We ran Boltzmann equation in PET-MAD, on a structure that the potential relaxed and DFT didn't on Ag2ZnSiO4 (P21/c) (temperature: 300) and found that its share of the lattice thermal conductivity that is tunnelling between modes at 300 K by the Boltzmann equation in a learned potential is 46.52 %, its share of the heat-carrying phonons' scattering that is by four-phonon collisions at 300 K by the Boltzmann equation in a learned potential is 18.0 %, its free path beyond which half of the heat is carried at 300 K by the Boltzmann equation in a learned potential is 2.9 nm, its lattice thermal conductivity along a at 300 K by the Boltzmann equation in a learned potential is 1.00 W/(m K), its lattice thermal conductivity along b at 300 K by the Boltzmann equation in a learned potential is 0.67 W/(m K) and its lattice thermal conductivity along c at 300 K by the Boltzmann equation in a learned potential is 0.74 W/(m K). When LiPt2 (No. 166) is calculated with r2SCAN, the energy of formation is -0.40 eV per atom. When YGeTe4 (No. 129) is calculated with r2SCAN, from the Fermi surface, the mean plasma frequency is 4.77 eV. When Cr2C (Pnnm) is calculated with r2SCAN, the largest atomic moment is 1.89 μB, the magnetisation is 0.00 T, the size of the spin polarisation at Fermi level is 0.00 % and the lead of parallel spins over the best other order is -214 meV per magnetic atom. We ran r2SCAN+rVV10 on the (210) surface of RbAsCl6 (F-43m) and found that its surface energy is 0.21 J/m². We ran r2SCAN+rVV10 on Ta2O5 (No. 5) and found that its density is 9.61 g/cm³, its energy above competing phases is 401 meV/atom and its cohesive energy is 7.15 eV/atom. In experiments on Ta2O5 (phase not stated), the density is 8.2 g/cm³ (given as specific gravity). In experiments on Ta2O5 (rhombic), the cohesive energy is 7.1745 eV per atom (0 K). When monoclinic ScOF (No. 14) is calculated with r2SCAN, the density is 3.87 g/cm³, the energy above competing phases is -28 meV/atom and the cohesive energy is 6.66 eV/atom. We ran r2SCAN+rVV10 on the (010) surface of Ba3Ir (Cmcm) and found that its surface energy is 0.36 J/m².